Computed values

compound & symmetry & system & method & calculated band gap [eV] & experimental value \\
\hline
Fe2RuOsP8 & C2/m, no. 12 & - & r2SCAN0 & 2.36 & - \\
AgMgCl3 & R-3, no. 148 & (0001) biaxial strain, ε = +4.5% & HSE06 hybrid DFT & 4.60 & - \\
ZnSn2N & P63/mmc, no. 194 & - & HSE06 hybrid DFT & 0.00 & - \\
PtNiNb & C2/c, no. 15 & (001) biaxial strain, ε = +3% & DFT (PBEsol) & 0.00 & - \\
Sr2Cu3O5 & Cmmm & - & DFT-LDA & 0.00 & - \\
Cd7Se5Te2 & R3m, no. 160 & - & HSEsol & 0.79 & - \\
RhTa & P4/mmm, no. 123 & - & MS-B86bl & 0.00 & RhTa (phase not stated): band gap = 0 eV (a metal, no gap) \\
IrRu5MoW & Amm2, no. 38 & - & HISS+SOC & 0.00 & - \\
Ga2CuAgSeSTe2 & P1, no. 1 & - & HISS & 1.79 & - \\
WTa2B6 & R-3m, no. 166 & - & HISS & 0.00 & - \\
iron tetranitride & P-1, no. 2 & (001) biaxial strain, ε = -2% & r2SCAN meta-GGA & 0.00 & - \\
Au2K2SeS3 & Amm2, no. 38 & - & HSE06 hybrid DFT & 1.92 & - \\
Cu2ZrNb & P4mm, no. 99 & - & DFT-LDA & 0.00 & - \\
ZnC2N2S2 & C2/m, no. 12 & - & HSE06 hybrid DFT & 4.42 & - \\
Sc2PBi & P63/mmc & +0.5% biaxial strain in the (11-20) plane & HISS & 0.00 & - \\
K4Pt2Se3S & C2 & - & r2SCAN+SOC & 1.21 & - \\